{"formula": "W2CO", "sg": "P-6m2, no. 187", "case": "with the lattice vectors of Nb2CO", "xc": "BLYP", "DOS near EF (about ±0.2 eV) [states/eV per atom]": 0.447, "average vF [10⁵ m/s]": 5.367}
{"formula": "delta′-niobium nitride", "sg": "P63/mmc, no. 194", "case": "uniaxial strain ∥ [0001]: +2%", "xc": "PBE", "DOS near EF (about ±0.2 eV) [states/eV per atom]": 0.199, "average vF [10⁵ m/s]": 4.123, "energy difference ΔE with respect to the unstrained lattice [meV per atom]": 7.015, "longitudinal stress in uniaxial tension (+) or compression (−) [GPa]": 10.70}
{"formula": "D022 NbPd3", "sg": "I4/mmm, no. 139", "case": "(100)-plane biaxial strain: -1.6%", "xc": "PBE", "DOS near EF (about ±0.2 eV) [states/eV per atom]": 0.492, "average vF [10⁵ m/s]": 4.424, "energy difference ΔE with respect to the unstrained lattice [meV per atom]": 6.173, "average in-plane stress (σxx + σyy)/2 (tensile > 0) [GPa]": -4.050}
{"formula": "PtPdNi2Ge4", "sg": "Pm", "case": "-3.6% uniaxial strain along [010]", "xc": "LDA", "DOS near EF (about ±0.2 eV) [states/eV per atom]": 0.330}
{"formula": "cubic SrVO3", "sg": "Pm-3m, no. 221", "xc": "LDA", "DOS near EF (about ±0.2 eV) [states/eV per atom]": 0.337}
{"formula": "MoVB2", "sg": "I41md", "xc": "PBEsol", "DOS near EF (about ±0.2 eV) [states/eV per atom]": 0.436}
{"formula": "TaVS5", "sg": "Pm", "case": "at 7.5 GPa", "xc": "PBE", "remark": "doubtful: it relaxed to a cell whose proportions differ from the given one's by over 8%", "DOS near EF (about ±0.2 eV) [states/eV per atom]": 0.376}
{"formula": "PdNiSi2", "sg": "P21/m, no. 11", "xc": "WC", "DOS near EF (about ±0.2 eV) [states/eV per atom]": 0.352}
{"formula": "Fe3Pb2", "sg": "R-3m", "xc": "LDA (VWN)", "DOS near EF (about ±0.2 eV) [states/eV per atom]": 0.621, "spin polarization near the Fermi level [%]": 7.82, "largest atomic spin magnetic moment [Bohr magnetons]": 2.143}
{"formula": "Mg3HgSe2Te2", "sg": "Pmmm, no. 47", "xc": "MS2", "remark": "doubtful", "DOS near EF (about ±0.2 eV) [states/eV per atom]": 0.139}
{"formula": "CaCuS2", "sg": "P4/mmm, no. 123", "xc": "r²SCAN", "remark": "doubtful", "DOS near EF (about ±0.2 eV) [states/eV per atom]": 0.243, "average vF [10⁵ m/s]": 7.296}
{"formula": "PbBi2RuO6", "sg": "Pmm2, no. 25", "xc": "SCAN", "DOS near EF (about ±0.2 eV) [states/eV per atom]": 0.199}